* Ti2MnIr2NiAl2 (space group P-4m2): vdW-DF3-opt2 N(E) within ~0.4 eV of EF 0.481 states/eV per atom
* Pt5SSe4Te5 (space group P3m1), neutral Cu interstitial, 45-atom cell: HISS N(E) within ~0.4 eV of EF 0.278 states/eV per atom
* intermetallic RuNi3Al4 (space group Cmmm): r²SCAN+SOC N(E) within ~0.4 eV of EF 0.449 states/eV per atom
* tin silicide SnSi3 (space group Pm), v_Si (q = 0) defect (site 9 of 9), 24-site supercell: GAM N(E) within ~0.4 eV of EF 0.169 states/eV per atom
* barium magnesium zinc silicide Ba2MgZn3Si4 (space group P-4m2), La_Ba defect, site fraction 1/8: DFT-PBEsol N(E) within ~0.4 eV of EF 0.233 states/eV per atom
* intermetallic Sc6PtBi2 (space group P31m): OFR2 N(E) within ~0.4 eV of EF 1.156 states/eV per atom
* Si3C (space group P-6m2), P substituting for C, 1 in 8: GFN1-xTB (tight binding) N(E) within ~0.4 eV of EF 0.217 states/eV per atom
* intermetallic Fe7Ir (space group P4/mmm), Ag_Ir defect, site fraction 1/4: DFT-PBEsol N(E) within ~0.4 eV of EF 0.950 states/eV per atom, spin polarization around the Fermi energy 14.01 %, cell spin magnetic moment 67.73 Bohr magnetons, maximum local spin moment 2.457 Bohr magnetons
* Ni6InGaN (space group F-43m): vdW-DF3-opt1 N(E) within ~0.4 eV of EF 0.634 states/eV per atom, energy relative to the composition-weighted average of Ni6In2N and Ni6Ga2N in their Fm-3m forms 14.86 meV per atom
* Ca2Mg3Pd (space group R-3m), Zn substituting for Mg, 16.7% Zn: AM05 N(E) within ~0.4 eV of EF 0.616 states/eV per atom
* calcium copper oxide CaCu7O12 (space group Im-3), N_i (q = 0) defect, 40-site supercell: SOGGA N(E) within ~0.4 eV of EF 0.485 states/eV per atom
* NiSn4 (space group P4/nbm): HISS N(E) within ~0.4 eV of EF 0.336 states/eV per atom
* A15 Ta3Sn, Na_Ta defect, site fraction 1/24: DFT-PBEsol N(E) within ~0.4 eV of EF 0.875 states/eV per atom
* intermetallic MgPd6Zn5 (space group Cmmm): vdW-DF3-opt1 N(E) within ~0.4 eV of EF 0.266 states/eV per atom
* lanthanum yttrium tin oxide La2Y2Sn2O (space group I4/mmm), O_i (q = 0) defect, 35-site supercell: MS0 N(E) within ~0.4 eV of EF 0.652 states/eV per atom
* intermetallic YPd2Zn4 (space group P4_2/mnm): DFT-HSE06 N(E) within ~0.4 eV of EF 0.305 states/eV per atom
* intermetallic Au5Ag6Ga (space group C2/m), v_Au (q = 0) defect (next to 6 Ag and 6 Au), 36-site supercell: DFT-HSE06 N(E) within ~0.4 eV of EF 0.248 states/eV per atom
* Ba5Al5P (space group P-6m2): DFT-HSE06 N(E) within ~0.4 eV of EF 0.291 states/eV per atom
* intermetallic Fe3Ni2Pd3 (space group Cmmm): WC N(E) within ~0.4 eV of EF 0.802 states/eV per atom, spin polarization around the Fermi energy -56.89 %, maximum local spin moment 2.984 Bohr magnetons
* Sc8Pd4AgHgIn2 (space group P2/m): LDA (VWN) N(E) within ~0.4 eV of EF 0.869 states/eV per atom
* intermetallic CaCu2Zn2 (space group I4/mmm), Cu_i (q = 0) defect, 25-site supercell: BEEF-vdW N(E) within ~0.4 eV of EF 0.431 states/eV per atom
* intermetallic MnNi5 (space group Fmmm), Cr_Mn defect (site 1 of 2), site fraction 1/8: r²SCAN+rVV10 (remark: doubtful) N(E) within ~0.4 eV of EF 1.038 states/eV per atom, spin polarization around the Fermi energy -63.73 %, cell spin magnetic moment 22.43 Bohr magnetons, maximum local spin moment 3.606 Bohr magnetons
* intermetallic Ba2LaAu (space group P4mm), Ga_Au defect, site fraction 1/8: DFT-HSE06 N(E) within ~0.4 eV of EF 1.032 states/eV per atom
* beta-ZrSi, Pb_Si defect, site fraction 1/12: DFT-HSE06 N(E) within ~0.4 eV of EF 0.282 states/eV per atom